Calculated properties

- amorphous SiO<sub>2</sub> slab bearing 4.1 OH per square nanometer of surface, band of the Si-O stretch of OH bonded to Ru and Si (mixed with the Si-O stretch of OH bonded to Si; one mode per cell) at the reacting site before the step O-H* + O-Ru(C5H5)* → (O)2Ru* + CpH (earlier: RuCp2 binds at O-H and loses Cp as CpH), 1.5 nm² surface cell: PBEsol (remark: such values missed their lab check in r2SCAN+rVV10; one small patch, and a learned potential made the glass) harmonic frequency 898 1/cm
- (-111) facet of monoclinic HfO<sub>2</sub> hydroxylated to 2.3 terminal and 2.3 bridging OH sites per nm², gain peak (mostly the antisymmetric deformation of CH3 bonded to C; the higher in wavenumber of 2 such) in the infrared difference spectrum (after less before, reacting groups only, field normal to the surface, 20 cm-1 line width) of the step O-H* + AlEt3 → O-AlEt2* + C2H6, 1.3 nm² surface cell: r2SCAN+rVV10 (remark: such values missed their lab check in r2SCAN+rVV10; the product may have lower forms) harmonic frequency 1497 1/cm
- amorphous InGaZnO<sub>4</sub> slab bearing 6.9 OH per square nanometer of surface, band of the bend of OH bonded to In and Zr (the 2nd highest in wavenumber of 3 such; one mode per cell) at the reacting site after the step O-ZrCl3* + H2O → O-ZrCl2(OH)* + HCl (earlier: ZrCl4 binds at O-H and loses Cl as HCl), 1.2 nm² surface cell: PBEsol (remark: such values missed their lab check in r2SCAN+rVV10; one small patch, and a learned potential made the glass; other bonds also changed, which the equation doesn't show; the product may have lower forms) harmonic frequency 950 1/cm
- β-Si3N4(0001) with 6.0 NH2 and 6.0 NH per nm², band of the antisymmetric N-H stretch of NH2 bonded to Hf (one mode per cell) at the reacting site before the step N-Hf(NH2)(NEtMe)2* + NH3 → N-Hf(NH2)2(NEtMe)* + HNEtMe (earlier: Hf(NEtMe)4 binds at N-H and loses NEtMe as HNEtMe, then NH3 replaces the grafted group's NEtMe with NH2, releasing HNEtMe), 1.5 nm² cell: r2SCAN+rVV10 (remark: such values missed their lab check in r2SCAN+rVV10) harmonic frequency 3560 1/cm, Morse-corrected vibrational frequency 3400 1/cm, harmonic wavenumber with deuterium substituted for hydrogen 2621 1/cm